First-principles data

Calculations on silver(I) iodide (#216) with DD-r2SCANH with spin-orbit coupling yield a calculated band gap of 2.9 eV. Measurements on AgI (F-43m) find a band gap of 2.8 eV (zincblende).